Compound & System & Theory & Remark & Result \\
\hline
splitting of chemisorbed CH$_{3}$C(CH$_{2}$)CH$_{3}$ into adsorbed CH$_{3}$C(CH)CH$_{3}$ and a hydrogen adatom on Al-terminated Al$_{3}$Ti(110) & - & RPBE//rev-vdW-DF2 & not checked against measurements & ΔE$_{rxn}$ (species adsorbed separately) 0.52 eV \\
W (110), bare & reaction [C4H10O3P]H* + Hf(OtBu)4 → [C4H10O3P]Hf(OtBu)3* + tBuOH (Hf(OtBu)4 = tetrakis(tert-butoxo)hafnium) at a full inhibitor layer of butylphosphonic acid (bound by BuPO3H2 → PC4H10O3* + ½ H2; 5.4 per nm²), less one molecule per cell,, 1.48 nm² supercell & optB88-vdW//r2SCAN+rVV10 & not checked against measurements; a product has no bond to the surface, and might desorb; the reference layer relaxed to a lower form & ΔE, separated reactants → adsorbed products -1.02 eV; overall reaction energy, separated reactants to separated products -0.18 eV \\
porous OSG (SiCOH) with CH3/Si = 2/3 (Si$_{27}$C$_{18}$O$_{45}$H$_{54}$ cell) & reaction Si-CH3 + H2 → Si-H + CH4 of one molecule with one Si-CH3 bond, a single 1.84 Å bond, picked for its low TS energy, between the attacked Si (bound to 3 O, 1 C) and the leaving C (bound to 3 H, 1 Si, angles to the bond 109°, 111°, 112°) & r2SCAN+rVV10 & this method missed its lab check on reaction energies; the glass is a bond-switching model & reaction energy ΔE (from the isolated molecule and bare glass, byproduct released as gas, negative if favorable) -0.02 eV \\
CH$_{2}$OH* dissociation into CH$_{2}$* and OH* on Mo(110) & - & RPBE//rev-vdW-DF2 & not checked against measurements & ΔE$_{rxn}$ (species adsorbed separately) -1.50 eV \\